Simulation summary

According to DFT (PBEsol), a VOF(1 0 0) slab in P4_12_12 (film thickness 9.2 Å) has a density of states N(E) averaged over approximately EF ± 0.2 eV of 0.432 states/eV per atom, a spin polarization around the Fermi energy of 100 % and a maximum site-projected spin moment of 1.675 μB.
At the DFT (PBEsol) level, NbHf2Ge2 in P4/mbm shows a density of states N(E) averaged over approximately EF ± 0.4 eV of 0.485 states/eV per atom.
According to PET-OMat-S (machine-learned potential), a GeSiC(1 0 0) slab in I-4m2 (film thickness 8.3 Å) has a surface energy of 1.2 J/m².
At the AM05 level, Mn2SrSi2 in Fmmm shows a density of states N(E) averaged over approximately EF ± 0.4 eV of 0.665 states/eV per atom, a spin polarization around the Fermi energy of -31.44 % and a maximum site-projected spin moment of 1.895 μB.
At the DFT (r2SCAN) level, an AuTlI6(1 0 0) slab in C2/m (film thickness 21.6 Å) shows a valence band maximum below the vacuum level of 5.9 eV.
According to DFT-LDA, a Se dopant on a Te site (Se_Te) (site 2 of 2) in ScTe in P6_3/mmc (1 out of 16) has a substitution energy of -0.6 eV.
At the DFT (PBEsol) level, an As dopant on a Bi site (As_Bi) in BiYO3 in C2/c (1 out of 8) shows a substitution energy of -0.2 eV.
According to WC, the (100) surface of Rh8Pd in I4/mmm (8.0 Å film) has a density of states N(E) averaged over approximately EF ± 0.2 eV of 1.769 states/eV per atom.
At the PET-OMAD-S (machine-learned potential) level, a neutral Si vacancy (V_Si) in AuYSi in P-6m2 (supercell size: 36 atoms, reference: pure elements) shows a formation enthalpy of 2.1 eV.
At the DFT (PBEsol) level, a neutral Ti vacancy (V_Ti) (site 2 of 2) in Ti4HfC5 in R-3m (supercell size: 40 atoms, reference: pure elements) shows a formation enthalpy of 9.5 eV.
At the DFT (PBEsol) level, HfPtSi2 in Pmn21 shows a volume per atom of 15 A^3/atom.
According to LAK, a neutral Bi vacancy in Ti2MoBi in P4/mmm (32-atom cell, from the pure elements) (remark: doubtful: it includes the strain energy of another functional's geometry) has a formation enthalpy of 0.4 eV.
At the DFT (r2SCAN) level, the (001) surface of Sc4In2O in I4/mmm (15.1 Å film) shows a surface energy of 0.8 J/m².
At the optPBE-vdW level, a Pd7ScGe2(1 0 0) slab in I4/mmm (film thickness 8.0 Å) shows a vacuum work function of 4.7 eV.
According to AK13, Ca2Al2O5 in Fmmm has a calculated largest energy gap near the Fermi level of 5.581 eV and a calculated highest occupied to lowest unoccupied eigenvalue gap of 5.581 eV.
At the r2SCAN+SOC level, Sn substituting for Al in Fe4AlSi3 in P4/mmm (1 in 4) shows a substitution energy of 3.0 eV.
According to r2SCAN+SOC, a BiAgBa(11-20) slab in P-6m2 (film thickness 4.9 Å) has a calculated Eg^dir of 0.486 eV.
According to DFT-LDA, a Pt2GeSn(1 0 0) slab in Pmmn (film thickness 7.9 Å) (remark: doubtful) has a density of states N(E) averaged over approximately EF ± 0.2 eV of 0.486 states/eV per atom.
At the DFT (r2SCAN) level, In2VZr3C2 in P3m1 (remark: doubtful: a missing or small moment may come from starting with too little spin, or none) shows a density of states N(E) averaged over approximately EF ± 0.4 eV of 0.419 states/eV per atom.
At the DSH level, RhCoAs2S2 in P2_1 shows a calculated bandgap of 1.8 eV.
At the r2SCAN+rVV10 level, F substituting for O (4-fold site) in KCrS2O8 in P-3 (1 in 24) shows a M_tot per cell of 10 μB and a maximum site-projected spin moment of 2.825 μB.
At the optB88-vdW level, Pt6MoCr in P-6m2 shows a net spin moment of 0.4 μB/atom.
At the DFT-LDA level, In5Se8 in I-4m2 shows a density of states N(E) averaged over approximately EF ± 0.4 eV of 0.569 states/eV per atom.
At the hybrid DFT (HSE06) level, CuBaSF in P4/nmm shows a calculated bandgap of 2.8 eV. Measurements on CuBaSF (P4/nmm) find a band gap of 3.2 eV (298 K, bulk sample, undoped).
At the rVV10 level, P substituting for Te in Pt3S4Te2 in C2/m (1 in 6) shows a density of states N(E) averaged over approximately EF ± 0.4 eV of 0.271 states/eV per atom.
According to r2SCAN+D3(BJ)-ATM, a neutral Cu-on-Zn antisite defect (Cu_Zn) in ZnCu3 in C2/m (simulation box of 32 atoms) has a density of states N(E) averaged over approximately EF ± 0.4 eV of 0.259 states/eV per atom.
According to OFR2, a NiCo2Ta(1 0 0) slab in I-4m2 (film thickness 9.0 Å) has a density of states N(E) averaged over approximately EF ± 0.2 eV of 1.027 states/eV per atom, a spin polarization around the Fermi energy of -25.90 % and a maximum site-projected spin moment of 1.628 μB.
At the hybrid DFT (HSE06) level, CuAl2-type NiTa2 in I4/mcm shows a density of states N(E) averaged over approximately EF ± 0.2 eV of 0.710 states/eV per atom.
At the r2SCAN+D3(BJ) level, VHf4S8Se2 in Cm shows a maximum site-projected spin moment of 1.115 μB.
According to HLE17, a Bi dopant on a Pb site (Bi_Pb) (site 1 of 3) in Pb6Se5Te in P-3m1 (1 out of 18) has a calculated largest energy gap near the Fermi level of 1.020 eV and a calculated highest occupied to lowest unoccupied eigenvalue gap of 0.000 eV.
At the DFT (r2SCAN) level, a neutral Ni interstitial (Ni_i) in Al2CuNi3Hf2 in P3m1 (simulation box of 32 atoms) shows a maximum atomic displacement in the host lattice of 0.355 Å.
At the DFT (r2SCAN) level, a Ga6P2As3Sb(0 1 0) slab in Cm (film thickness 6.0 Å) shows an EA of 4.5 eV.